First-principles data

PBE gives TaV3O8 (#47) a magnetic moment of 0.33 μB/atom.

PBE+U gives PtMn3O7 (#11) a magnetic moment of 0.88 μB/atom.

HSE03 predicts that CuZnO2 (#115) has a magnetic moment of 0.25 μB/atom.

WC predicts that a two-dimensional (2D) nanosheet of AgCrP2Se6 (+3.6% in-plane uniaxial strain perpendicular to the shortest lattice vector) has a magnetic moment of 0.30 μB/atom.

PBE gives Lu4Co7Ge6 (#229) a magnetic moment of 0.00 μB/atom.

PBE+U predicts that La4MnFeO8 (#65) has a magnetic moment of 0.07 μB/atom.

Experimentally, Ni (Fm-3m) has a saturation moment per atom of 0.6 μB (fcc). r2SCAN predicts that Ni (#225) has a magnetic moment of 0.70 μB/atom.

PBE predicts that HoBi (#225) has a magnetic moment of 1.87 μB/atom.

PBE+U predicts that SrAgNiF6 (#163) has a magnetic moment of 0.11 μB/atom.

PBEsol gives Cr3Fe3GaBi (Pm) (-4.5% uniaxial strain along [100]) (remark: doubtful) a magnetic moment of 0.70 μB/atom.

PBE+U gives Mg2CoSi2O7 (#113) a magnetic moment of 0.00 μB/atom.

PBE gives ZrMnNi (#38) a magnetic moment of 0.00 μB/atom.